When the etch step Cl2(g) → Cl (held as an anion, near the surface but with no covalent bond to it) + Cl (on the site's own Si and its neighbour Si), with the surface's Si-Si parted (the first reaction of Cl2 near the Si-Si back bond of (*Si)2(*SiCl)SiCl) on Si(100) 2×1 with both atoms of every dimer bearing one Cl (cell area 1.18 nm²) is calculated with r2SCAN+rVV10 (remark: not checked against measurements), the binding energy of the reactant on the surface before reaction (negative if bound) is -0.18 eV and the ΔE from the separated reactants to the product is -0.27 eV.
When the reaction O-MoCl4* + NH3 → O-MoCl3(NH2)* + HCl (co-reactant's ligand exchange; following O-H* + MoCl5 → O-MoCl4* + HCl; the grafted Mo is bonded to one O of the surface) on α-cristobalite SiO2(101) with 4.9 single Si-OH groups per nm² (surface supercell of 1.63 nm²) is calculated with HSE06-D3(BJ)//r2SCAN+rVV10 with a ωB97M-V cluster correction (remark: not checked against measurements), the pre-reaction adsorption energy, negative when bound is -1.43 eV, the overall reaction energy, from separated reactants to separated products is 0.24 eV, the E_rxn with the gaseous product still adsorbed, relative to the separated reactants is -0.27 eV and the desorption energy of the gaseous product is 0.51 eV.